Relaxed structures from a DFT study of N on O's site near the interface of amorphous Al2O3 on amorphous In3GaZn2O8

They can include metastable forms and reference structures, such as a clean host or a free molecule. Learned potentials proposed many of the starting structures, and made any amorphous part.

A periodic cell (Al52Ga10In30NO157Zn20, charge +1), relaxed in r2SCAN:
270
Lattice="11 0 0 0 11 0 0 0 26.1985" pbc="T T T"
O 7.54 9.47 0.242
O 0.344 10.064 0.205
In 8.243 3.534 0.402
In 2.559 3.742 0.64
O 5.529 7.152 0.605
Zn 6.962 0.243 0.82
Zn 3.607 0.339 0.785
O 9.224 5.201 0.998
Ga 5.727 5.268 1.043
In 3.463 7.454 1.092
O 1.316 7.728 1.146
In 9.4 9.107 1.069
O 5.992 3.203 1.154
O 3.85 5.216 1.419
In 0.1 6.018 1.415
Zn 0.056 2.42 1.616
O 9.188 2.248 1.704
O 3.273 9.668 1.734
O 3.295 2.038 1.919
Zn 1.337 9.714 1.96
O 1.035 3.987 2.264
O 5.855 0.113 2.429
O 9.455 7.499 2.4
O 0.867 0.792 2.56
O 8.855 10.524 2.558
O 6.531 5.641 2.743
Zn 8.464 5.74 2.713
In 5.335 2.123 2.785
O 3.931 7.264 3.164
Zn 4.106 5.186 3.416
Ga 10.326 0.096 3.5
Ga 2.34 1.538 3.476
Zn 8.87 2.736 3.526
O 0.569 6.514 3.614
O 0.249 9.445 3.642
In 4.275 9.451 3.57
O 7.161 1.972 3.933
O 9.441 4.511 4.012
Ga 10.2 7.742 4.111
In 7.264 10.704 4.138
O 4.701 3.524 4.202
O 6.145 8.932 4.221
O 3.548 0.366 4.281
In 0.64 4.439 4.32
Zn 2.306 7.123 4.29
In 6.404 6.889 4.55
O 10.042 1.508 4.596
O 2.646 5.286 4.825
O 1.764 2.573 4.891
O 8.537 7.132 4.994
O 2.922 8.721 5.228
Zn 1.162 9.502 5.409
In 6.309 2.893 5.609
O 8.848 10.171 5.559
O 6.852 5.005 5.665
O 10.833 8.101 5.908
Zn 4.34 0.488 6.038
O 6.37 0.5 5.995
In 8.955 5.01 6.059
In 3.143 3.871 6.176
O 5.137 6.916 6.241
O 0.098 4.865 6.315
In 9.151 1.056 6.457
Zn 1.161 1.588 6.529
O 4.523 2.362 6.609
O 8.119 2.969 6.732
In 8.862 8.407 6.805
O 1.117 10.661 6.908
Zn 0.374 6.58 7.089
In 3.864 8.231 7.107
Zn 5.865 5.486 7.297
O 10.585 2.059 7.479
O 4.333 10.27 7.596
O 2.122 2.834 7.743
O 9.338 6.452 7.67
O 1.751 7.778 7.898
O 4.169 4.702 8.041
O 7.177 8.733 7.966
In 6.452 10.757 8.006
Ga 0.881 9.477 8.271
O 8.361 0.581 8.376
In 4.008 2.53 8.685
In 7.771 2.799 8.812
O 6.822 4.865 8.913
O 10.142 9.195 8.923
O 5.957 1.715 8.958
In 0.379 3.047 9.07
O 4.404 7.962 9.191
Zn 8.615 5.674 9.285
O 9.434 3.913 9.7
Zn 2.218 7.548 9.849
In 6.584 8.064 9.849
In 3.964 10.063 9.81
O 3.303 1.027 9.925
O 1.821 9.644 9.87
In 4.731 5.284 9.989
In 9.311 0.102 10.145
O 6.112 10.1 10.209
O 10.911 1.349 10.325
O 1.772 3.847 10.393
Ga 10.099 8.103 10.504
Zn 1.567 0.492 10.628
O 0.465 6.931 10.643
O 8.479 7.183 10.58
O 4.577 3.317 10.714
O 7.976 1.72 10.865
Zn 5.942 1.806 10.956
O 3.158 6.36 11.055
O 5.97 6.469 11.163
Ga 2.958 2.92 11.575
O 9.776 9.592 11.625
In 9.111 3.163 11.741
In 1.36 5.382 11.834
O 3.836 9.511 11.949
O 2.159 1.407 12.274
In 4.511 7.474 12.307
Zn 5.784 10.241 12.299
Zn 7.727 6.472 12.385
O 10.859 3.699 12.533
O 5.438 1.051 12.615
O 7.857 4.524 12.702
O 6.41 8.498 12.709
O 2.833 4.207 12.89
O 10.265 0.822 13.374
Ga 10.354 9.924 13.366
Ga 0.936 1.64 13.59
O 0.581 5.898 13.765
O 0.76 8.788 13.84
In 2.78 9.714 13.757
O 3.463 7.653 13.999
O 8.392 7.014 14.133
O 5.564 3.464 14.192
Al 10.93 4.322 14.173
Ga 5.986 1.598 14.276
Al 7.271 3.993 14.289
O 7.79 2.256 14.394
Zn 3.84 4.204 14.449
In 7.185 8.631 14.647
N 1.562 0.274 14.814
O 0.982 3.047 14.755
Al 0.71 7.257 14.844
O 6.381 10.598 14.774
O 9.308 9.87 14.9
O 9.563 4.43 15.249
In 9.199 1.047 15.335
O 7.134 5.252 15.549
Al 8.841 6.066 15.71
Al 3.674 7.562 15.819
O 4.041 5.685 15.863
O 10.265 7.285 15.889
O 3.155 9.312 15.861
O 2.153 1.035 16.035
O 1.928 6.828 16.04
O 5.633 7.607 15.962
O 5.324 1.521 16.116
O 3.034 3.452 16.365
Al 9.738 8.898 16.366
Al 1.857 10.319 16.413
Al 6.226 0.046 16.478
Al 1.278 2.626 16.505
Al 5.703 5.774 16.482
O 10.466 2.075 16.671
Al 2.384 5.186 16.664
O 8.062 8.461 16.715
O 7.924 0.359 16.907
O 0.707 4.344 17.024
O 0.262 9.724 17.01
Al 4.553 2.801 17.085
Al 9.814 3.751 17.138
O 5.638 4.146 17.435
O 5.511 9.789 17.447
O 8.902 5.294 17.511
Al 6.513 8.21 17.528
O 8.108 2.935 17.719
O 3.791 7.746 17.863
Al 7.313 4.5 18.042
O 6.573 6.393 18.002
O 2.583 10.442 18.153
Al 4.037 9.411 18.3
Al 7.939 1.327 18.376
O 2.535 5.332 18.419
O 1.447 2.39 18.494
O 4.119 1.931 18.564
Al 0.739 9.649 18.758
Al 2.546 1.09 19.045
Al 1.056 4.422 18.986
Al 2.669 6.975 18.966
O 6.47 0.668 19.147
O 10.307 3.549 19.074
O 1.324 8.07 19.188
O 6.782 8.523 19.288
O 10.105 9.148 19.349
O 9.332 0.947 19.403
Al 10.878 1.882 19.449
O 0.061 5.825 19.456
O 0.809 0.223 19.607
Al 7.199 6.794 19.706
O 7.517 4.737 19.838
Al 9.434 5.063 19.872
Al 10.609 7.476 19.942
Al 5.092 1.544 20.044
O 8.906 6.83 20.044
O 4.458 9.405 20.106
Al 6.334 9.995 20.279
Al 9.425 10.424 20.321
O 3.42 6.793 20.54
O 3.301 0.909 20.631
O 1.859 4.271 20.801
O 5.919 6.385 20.879
O 5.927 2.831 20.998
O 7.915 10.242 21.082
O 0.466 1.961 21.188
Al 6.144 4.633 21.297
Al 4.81 7.758 21.278
O 5.56 0.357 21.39
Al 0.922 0.247 21.547
O 9.822 4.651 21.576
Al 2.926 5.478 21.588
O 1.995 9.827 21.562
Al 3.751 10.398 21.581
O 0.078 7.483 21.652
O 10.354 10.496 21.792
O 6.112 8.802 21.953
Al 1.367 3.131 22.063
O 4.348 4.583 22.178
Al 6.51 1.662 22.343
Al 1.643 8.179 22.386
Al 0.058 5.779 22.489
O 3.603 8.349 22.554
O 8.172 2.288 22.695
O 1.854 6.312 22.726
Al 7.485 9.587 22.663
O 7.167 4.855 22.818
Al 8.813 4.114 22.945
O 2.746 2.482 23.023
O 0.605 4.075 23.297
O 3.957 10.935 23.342
O 1.024 0.512 23.428
Al 4.142 3.441 23.515
O 8.906 8.891 23.474
Al 10.359 9.978 23.456
O 6.976 0.087 23.57
O 5.57 2.401 23.697
O 9.764 5.881 23.739
Al 2.655 0.935 23.902
O 0.703 8.844 23.864
O 4.959 6.447 24.027
Al 6.503 5.758 24.213
Al 4.105 7.92 24.19
Al 8.578 1.561 24.283
Al 9.188 7.363 24.419
Al 5.385 10.806 24.388
O 9.821 0.323 24.582
O 9.336 3.365 24.59
O 7.499 7.101 24.849
O 5.347 9.093 24.822
Al 0.067 3.853 24.945
O 3.992 3.399 25.302
O 2.772 8.032 25.322
Al 0.528 0.607 25.357
O 2.34 0.631 25.57
Al 5.676 2.6 25.592
O 6.547 4.599 25.557
Al 0.983 8.41 25.62
O 7.456 1.794 25.653
O 10.225 7.769 25.78
Al 6.509 8.208 25.834
O 5.179 0.777 25.858
O 0.446 2.337 25.85
O 1.006 4.959 25.951

A periodic cell (Al52Ga10In30NO157Zn20, charge +1), relaxed in r2SCAN:
270
Lattice="11 0 0 0 11 0 0 0 26.1985" pbc="T T T"
O 0.316 10.073 0.211
O 7.523 9.475 0.254
In 8.252 3.513 0.37
In 2.55 3.757 0.646
O 5.545 7.167 0.638
Zn 6.882 0.23 0.794
Zn 3.561 0.349 0.754
O 9.218 5.175 1.031
Ga 5.733 5.275 1.043
In 3.462 7.463 1.095
In 9.382 9.108 1.078
O 5.96 3.199 1.153
O 1.306 7.739 1.156
O 3.853 5.225 1.428
In 0.079 6.036 1.403
Zn 0.046 2.42 1.618
O 9.176 2.243 1.716
O 3.265 9.686 1.736
O 3.295 2.033 1.93
Zn 1.326 9.704 1.961
O 1.039 3.974 2.275
O 9.445 7.495 2.423
O 5.853 0.107 2.454
O 0.866 0.791 2.574
O 8.872 10.5 2.605
Zn 8.468 5.712 2.736
In 5.338 2.128 2.799
O 6.525 5.63 2.769
O 3.93 7.286 3.168
Zn 4.133 5.197 3.418
Ga 10.347 0.083 3.524
Ga 2.346 1.524 3.484
Zn 8.883 2.722 3.539
O 0.575 6.515 3.622
In 4.289 9.462 3.559
O 0.275 9.438 3.679
O 7.167 1.97 3.946
O 9.452 4.494 4.045
Ga 10.21 7.741 4.128
O 4.719 3.531 4.238
In 7.288 10.695 4.154
O 3.555 0.359 4.304
In 0.659 4.445 4.321
Zn 2.311 7.131 4.293
O 6.145 8.934 4.261
O 10.048 1.488 4.628
In 6.436 6.887 4.558
O 2.665 5.289 4.821
O 1.784 2.56 4.912
O 8.554 7.121 5.029
O 2.934 8.717 5.259
Zn 1.176 9.497 5.457
In 6.351 2.861 5.648
O 8.856 10.147 5.607
O 6.886 4.981 5.697
O 10.85 8.09 5.935
Zn 4.38 0.449 6.05
O 6.411 0.494 6.02
In 3.201 3.851 6.136
In 8.991 4.987 6.098
O 5.164 6.885 6.248
O 0.136 4.873 6.323
In 9.201 1.024 6.499
Zn 1.196 1.606 6.566
O 4.541 2.327 6.616
O 8.169 2.948 6.775
In 8.886 8.378 6.847
O 1.05 10.681 6.949
Zn 0.406 6.58 7.119
In 3.896 8.214 7.12
Zn 5.915 5.487 7.315
O 10.62 2.173 7.457
O 4.383 10.238 7.603
O 9.378 6.425 7.711
O 2.149 2.849 7.76
O 1.776 7.786 7.929
O 4.222 4.688 8.023
O 7.219 8.705 8.028
In 6.51 10.738 8.03
Ga 0.906 9.48 8.331
O 8.432 0.566 8.41
In 4.05 2.521 8.685
O 6.012 1.718 8.93
In 7.837 2.795 8.882
O 6.87 4.875 8.911
O 10.186 9.193 9.015
In 0.39 3.1 9.139
O 4.444 7.925 9.201
Zn 8.692 5.655 9.356
O 9.458 3.879 9.775
In 4.039 10.011 9.841
O 3.387 0.979 9.899
Zn 2.3 7.518 9.87
O 1.885 9.641 9.905
In 4.79 5.276 9.991
In 6.672 8.107 9.96
In 9.352 0.079 10.214
O 10.996 1.299 10.239
O 6.156 10.14 10.222
O 1.81 3.911 10.395
Zn 1.66 0.503 10.622
O 8.582 7.199 10.637
Ga 10.2 8.149 10.635
O 4.611 3.299 10.682
O 0.555 6.956 10.699
Zn 5.959 1.665 10.909
O 7.997 1.667 10.882
O 3.231 6.336 11.082
O 6.062 6.434 11.16
Ga 2.994 2.99 11.572
O 9.948 9.666 11.731
In 1.355 5.421 11.935
In 9.154 2.952 11.986
O 3.903 9.418 11.965
O 2.153 1.494 12.221
Zn 7.843 6.386 12.357
In 4.615 7.381 12.357
O 10.828 3.946 12.502
O 5.333 1.086 12.592
Zn 5.694 10.236 12.602
O 7.85 4.472 12.675
O 6.473 8.482 12.676
O 2.883 4.26 12.872
O 10.024 1.305 13.29
Ga 0.891 1.52 13.54
Ga 10.611 9.879 13.506
In 2.571 9.389 13.586
O 0.651 8.311 13.676
O 3.495 7.515 14.011
O 5.481 3.613 14.149
O 0.842 5.68 14.053
O 8.47 6.977 14.107
Ga 5.837 1.767 14.201
Al 10.961 4.205 14.238
Al 7.214 4.051 14.263
N 1.141 10.812 14.276
O 7.639 2.305 14.391
Zn 3.753 4.341 14.493
In 7.256 8.613 14.63
O 6.302 10.514 14.651
O 0.98 2.873 14.755
O 9.329 9.907 14.86
Al 0.672 7.119 14.977
O 9.517 4.375 15.224
In 9.123 1.122 15.279
O 7.095 5.346 15.478
Al 8.831 6.008 15.719
O 3.057 9.4 15.698
O 3.996 5.755 15.91
O 10.192 7.257 15.944
Al 3.642 7.641 15.862
O 5.629 7.655 15.933
O 5.201 1.524 15.973
Al 1.728 10.507 16.103
O 1.91 6.923 16.195
Al 6.117 0.042 16.331
O 2.99 3.516 16.3
Al 9.73 8.93 16.369
Al 5.676 5.835 16.466
Al 1.222 2.629 16.555
O 10.384 2.088 16.699
Al 2.332 5.219 16.685
O 8.037 8.539 16.687
O 7.792 0.415 16.801
O 2.027 1.079 16.783
O 0.268 9.727 16.892
Al 4.51 2.843 16.988
O 0.652 4.362 16.984
Al 9.748 3.736 17.177
O 5.621 4.177 17.348
O 5.464 9.827 17.403
O 8.832 5.288 17.472
Al 6.492 8.262 17.502
O 8.018 2.94 17.719
O 3.826 7.76 17.852
O 6.546 6.43 17.988
Al 7.254 4.508 18.053
Al 7.867 1.31 18.324
O 2.574 10.26 18.254
O 2.505 5.327 18.438
Al 4.056 9.41 18.356
O 4.13 1.983 18.452
Al 0.821 9.649 18.628
Al 2.488 1.096 18.681
O 1.395 2.582 18.671
Al 2.663 6.984 18.934
Al 1.048 4.393 19.028
O 10.18 3.565 19.074
O 1.281 8.027 19.139
O 6.425 0.663 19.152
O 10.109 9.142 19.22
O 9.271 0.943 19.343
O 6.775 8.569 19.262
Al 10.825 1.906 19.436
O 0.742 0.252 19.488
O 0.016 5.797 19.458
Al 7.172 6.835 19.693
O 7.468 4.774 19.839
Al 9.388 5.064 19.902
Al 10.609 7.488 19.869
Al 5.008 1.582 19.966
O 8.888 6.849 20.029
O 4.493 9.4 20.146
Al 9.428 10.402 20.223
Al 6.338 10.042 20.274
O 3.262 0.926 20.431
O 3.393 6.821 20.529
O 1.801 4.317 20.85
O 5.895 6.431 20.881
O 5.853 2.879 20.952
O 7.929 10.257 21.057
O 0.399 1.947 21.193
Al 6.097 4.675 21.293
Al 4.787 7.807 21.292
Al 0.924 0.234 21.386
O 5.515 0.411 21.379
O 2.028 9.846 21.524
Al 3.741 10.52 21.476
O 9.778 4.651 21.598
Al 2.896 5.511 21.59
O 0.098 7.473 21.597
O 10.383 10.438 21.688
O 6.117 8.83 21.986
Al 1.325 3.114 22.051
O 4.307 4.61 22.2
Al 6.444 1.731 22.279
Al 1.661 8.192 22.372
Al 0.04 5.766 22.489
O 3.572 8.281 22.585
Al 7.521 9.6 22.642
O 8.114 2.291 22.676
O 1.814 6.323 22.737
O 7.134 4.86 22.815
Al 8.763 4.076 22.943
O 2.709 2.439 22.997
O 0.59 4.063 23.302
O 3.928 10.927 23.292
O 0.955 0.446 23.404
O 8.95 8.928 23.449
Al 10.427 10.038 23.39
Al 4.087 3.429 23.507
O 6.994 0.098 23.579
O 5.533 2.408 23.681
O 9.782 5.924 23.747
O 0.702 8.827 23.847
Al 2.59 0.878 23.859
O 4.954 6.437 24.111
Al 8.447 1.451 24.235
Al 6.509 5.766 24.226
Al 4.09 7.908 24.21
Al 5.359 10.803 24.342
Al 9.201 7.409 24.401
O 9.781 0.324 24.556
O 9.295 3.383 24.582
O 7.505 7.129 24.83
O 5.322 9.104 24.83
Al 0.029 3.854 24.94
O 3.964 3.402 25.298
O 2.759 8.038 25.344
Al 0.473 0.615 25.353
O 2.295 0.627 25.54
Al 5.643 2.598 25.588
O 6.56 4.609 25.574
Al 0.968 8.418 25.614
O 7.413 1.787 25.653
O 5.142 0.768 25.83
O 10.216 7.772 25.799
Al 6.498 8.213 25.823
O 0.402 2.337 25.854
O 0.982 4.95 25.96

A periodic cell (Al52Ga10In30NO157Zn20, charge +1), relaxed in r2SCAN:
270
Lattice="11 0 0 0 11 0 0 0 26.1985" pbc="T T T"
O 0.4 10.148 0.196
In 8.315 3.515 0.315
O 7.546 9.459 0.258
In 2.543 3.752 0.589
O 5.578 7.114 0.593
Zn 6.92 0.216 0.842
Zn 3.588 0.378 0.774
O 9.274 5.198 0.974
Ga 5.742 5.229 1.053
In 3.507 7.45 1.096
In 9.409 9.161 1.121
O 5.977 3.187 1.155
O 1.365 7.78 1.18
O 3.86 5.206 1.413
In 0.128 6.073 1.422
Zn 0.044 2.5 1.58
O 9.18 2.276 1.719
O 3.292 9.705 1.724
O 3.299 2.072 1.909
Zn 1.353 9.766 1.954
O 1.044 4.028 2.272
O 9.42 7.515 2.427
O 5.844 0.125 2.461
O 0.852 0.856 2.554
O 8.837 10.574 2.583
Zn 8.463 5.733 2.663
In 5.33 2.144 2.808
O 6.537 5.622 2.762
O 3.973 7.266 3.163
Zn 4.088 5.174 3.405
Ga 10.326 0.166 3.49
Ga 2.336 1.586 3.456
Zn 8.852 2.758 3.536
O 0.566 6.551 3.624
O 0.216 9.489 3.606
In 4.298 9.498 3.55
O 7.151 1.992 3.971
O 9.424 4.538 4.012
Ga 10.169 7.757 4.125
O 4.682 3.53 4.236
O 6.146 8.945 4.236
In 7.253 10.723 4.17
O 3.546 0.415 4.268
In 0.625 4.47 4.313
Zn 2.328 7.145 4.263
O 10.016 1.526 4.648
In 6.384 6.894 4.555
O 2.639 5.315 4.835
O 1.747 2.607 4.876
O 8.509 7.146 5.039
O 2.963 8.744 5.186
Zn 1.182 9.5 5.316
O 8.794 10.181 5.612
In 6.299 2.884 5.665
O 6.815 4.997 5.707
O 10.827 8.135 5.89
O 6.325 0.533 6.018
In 8.924 5.046 6.045
Zn 4.268 0.532 6.052
In 3.134 3.884 6.167
O 0.068 4.846 6.322
O 5.169 6.976 6.301
In 9.086 1.053 6.5
Zn 1.144 1.58 6.46
O 4.491 2.39 6.66
O 8.137 2.978 6.804
O 1.317 10.66 6.799
In 8.835 8.435 6.854
Zn 0.374 6.592 7.037
In 3.873 8.311 7.101
Zn 5.815 5.49 7.326
O 10.635 1.729 7.611
O 4.256 10.356 7.646
O 2.064 2.856 7.702
O 9.344 6.467 7.666
O 1.784 7.796 7.819
O 7.13 8.803 8.032
In 6.372 10.811 8.036
O 4.138 4.729 8.105
Ga 0.92 9.511 8.142
O 8.29 0.603 8.461
In 3.898 2.566 8.739
O 10.158 9.194 8.697
In 7.724 2.805 8.898
O 6.812 4.835 8.939
O 5.87 1.752 8.958
In 0.319 2.974 9.043
Zn 8.614 5.631 9.241
O 4.306 8.089 9.255
O 9.452 3.893 9.738
Zn 2.297 7.511 9.741
O 1.738 9.694 9.806
In 6.489 8.222 9.926
In 3.862 10.16 9.879
O 3.127 1.131 10.121
In 4.84 5.167 10.062
In 9.194 0.146 10.248
Ga 10.158 8.064 10.193
O 5.979 10.266 10.256
O 1.747 3.591 10.384
O 0.511 6.873 10.45
O 8.483 7.262 10.389
O 10.757 1.429 10.549
Zn 1.35 0.383 10.744
O 4.547 3.253 10.772
O 7.913 1.789 10.948
Zn 5.919 1.693 10.955
O 3.173 6.275 11.015
O 5.98 6.519 11.139
O 9.961 9.495 11.471
Ga 2.921 2.591 11.614
In 1.4 5.245 11.618
In 9.286 3.104 11.866
O 3.616 9.489 12.002
Zn 7.838 6.469 12.087
In 4.42 7.465 12.267
O 1.966 1.112 12.474
O 10.783 4.372 12.616
O 7.892 4.625 12.562
O 6.171 8.596 12.61
O 5.096 1.249 12.656
Zn 5.403 10.367 12.725
O 2.669 3.987 12.822
Ga 10.068 8.719 13.154
O 9.834 1.593 13.399
O 8.638 7.647 13.494
O 0.661 7.837 13.495
In 2.3 9.321 13.601
Ga 0.621 1.215 13.697
O 3.385 7.478 14.015
O 5.39 3.959 14.072
Al 7.144 4.289 14.096
Ga 5.652 2.096 14.156
Al 0.144 4.101 14.307
O 7.446 2.567 14.406
Zn 3.561 4.565 14.351
In 7.02 8.54 14.503
N 0.698 10.508 14.608
O 6.343 10.514 14.585
O 10.289 9.881 14.704
O 0.922 2.63 14.825
O 1.322 5.298 14.802
Al 0.811 6.942 15.029
O 9.63 4.306 15.216
In 9.008 1.626 15.347
O 7.263 5.632 15.299
O 3.086 9.472 15.603
O 10.187 7.151 15.792
O 5.171 1.608 15.9
O 4 5.808 15.909
Al 8.98 5.807 15.895
Al 3.638 7.682 15.868
O 5.653 7.698 15.901
Al 6.127 0.115 16.213
O 2.951 3.525 16.319
Al 9.896 8.874 16.295
Al 5.728 5.876 16.401
O 1.918 7.121 16.356
Al 1.776 10.387 16.361
O 8.141 8.676 16.456
Al 1.258 2.589 16.626
Al 2.24 5.241 16.589
O 7.807 0.498 16.705
O 2.049 1.036 16.84
O 10.401 2.042 16.862
Al 4.488 2.905 16.968
O 0.303 9.596 17.082
O 5.722 4.205 17.214
O 0.608 4.293 17.157
O 5.532 9.88 17.332
Al 9.842 3.654 17.44
Al 6.627 8.344 17.427
O 8.872 5.19 17.542
O 8.052 2.886 17.784
O 3.925 7.785 17.841
O 6.663 6.475 17.905
Al 7.275 4.448 18.097
O 2.614 10.193 18.223
Al 7.925 1.228 18.334
O 4.198 2.004 18.437
O 2.533 5.334 18.369
Al 4.163 9.422 18.356
Al 2.539 1.074 18.718
O 1.437 2.546 18.739
Al 0.863 9.576 18.8
Al 2.75 6.971 18.897
Al 1.143 4.388 19.074
O 6.486 0.603 19.169
O 6.896 8.608 19.191
O 10.168 3.49 19.251
O 1.361 7.964 19.256
O 9.327 0.859 19.361
O 10.181 9.079 19.385
Al 10.88 1.847 19.51
O 0.043 5.733 19.528
O 0.821 0.216 19.566
Al 7.232 6.857 19.651
O 7.493 4.737 19.849
Al 5.068 1.538 19.948
Al 9.429 5.035 20.029
Al 10.673 7.421 19.98
O 8.923 6.809 20.057
O 4.572 9.374 20.136
Al 6.405 10.008 20.311
Al 9.476 10.362 20.311
O 3.369 0.854 20.391
O 3.491 6.778 20.494
O 1.901 4.289 20.842
O 5.965 6.424 20.83
O 5.902 2.849 20.925
O 7.975 10.232 21.122
O 0.451 1.934 21.251
Al 6.127 4.667 21.278
Al 4.841 7.769 21.285
O 5.57 0.372 21.403
Al 0.953 0.227 21.5
O 2.06 9.837 21.547
Al 3.791 10.46 21.509
Al 2.973 5.504 21.581
O 9.771 4.688 21.743
O 0.12 7.442 21.696
O 10.411 10.448 21.779
O 6.189 8.778 21.951
Al 1.409 3.111 22.064
O 4.388 4.591 22.168
Al 6.444 1.714 22.256
Al 1.702 8.171 22.4
Al 0.157 5.775 22.579
O 3.646 8.315 22.56
O 8.136 2.161 22.678
O 1.95 6.331 22.746
Al 7.572 9.516 22.683
O 7.166 4.798 22.801
Al 8.719 3.887 22.91
O 2.808 2.417 22.951
O 0.718 4.084 23.301
O 3.972 10.91 23.324
O 1.028 0.463 23.442
Al 4.156 3.427 23.493
O 9.006 8.865 23.494
Al 10.465 9.991 23.464
O 7.045 10.998 23.645
O 5.587 2.382 23.673
Al 2.663 0.908 23.89
O 0.774 8.827 23.883
O 10.148 5.949 24.02
O 5.032 6.43 24.024
Al 8.377 1.254 24.237
Al 6.565 5.725 24.22
Al 4.139 7.879 24.194
Al 5.392 10.76 24.385
O 9.3 3.482 24.55
Al 9.309 7.375 24.496
O 9.82 0.304 24.577
O 7.59 7.066 24.836
O 5.388 9.053 24.814
Al 10.99 4.107 24.899
O 4.011 3.406 25.271
O 2.825 8.04 25.343
Al 0.509 0.723 25.355
O 2.335 0.777 25.573
Al 5.68 2.595 25.596
O 6.577 4.561 25.556
O 7.447 1.761 25.658
Al 1.035 8.463 25.653
O 5.175 0.756 25.839
O 0.387 2.472 25.814
Al 6.561 8.168 25.82
O 10.262 7.867 25.883
O 1.063 5.048 25.971
